1. 5-layer stack of H-MoTe2 in AbA CaC AbA BcB CaC stacking, site order: bottom to top, uppercase = anion: r2SCAN+rVV10 (remark: not checked against measurements) conduction band minimum relative to the vacuum above (at 0.60 of the way from Γ to K) -4.098 eV, share of the conduction band minimum on layer 1 from the bottom 14 %, share of the conduction band minimum on layer 2 from the bottom 44 %, share of the conduction band minimum on layer 3 from the bottom 30 %, share of the conduction band minimum on layer 4 from the bottom 10 %, share of the conduction band minimum on layer 5 from the bottom 2 %
2. otherwise clean 2×2 reconstruction of the InP(111)A face, reaction C2H5* + H* → C2H6(g) (recombinative desorption) at two bonded surface atoms (In-C2H5 and P-H), 1.80 nm² supercell: ωB97M-V//r2SCAN+rVV10 (remark: not checked against measurements) reaction energy (to the separated products) -0.24 eV, reaction energy (to the adsorbed products, before desorption) -0.52 eV, desorption energy of the gaseous product 0.28 eV
3. W adatom on pseudomorphic 2 ML Cu/Ir(111): RPBE (remark: not checked against measurements; the adatom is metastable, as it's lower once it enters or rearranges the surface; it may sink or react before it hops; it's partly embedded in the top layer; functionals disagree on its spin; the added element's arrangement is assumed) hopping diffusion barrier in the easiest direction 0.226 eV, barrier for exchange with a surface atom 0.156 eV
4. HNMe2 adsorbed on bare monoclinic ZrO2(001), intact molecule, surface coverage 0.93 nm^-2: r2SCAN+rVV10 (remark: the surface is metastable, as it has a lower form) deformation energy of the surface 0.26 eV, deformation energy of the adsorbate 0.03 eV, interaction energy of the deformed adsorbate and surface -1.90 eV, nonlocal dispersion term of the adsorption energy -0.29 eV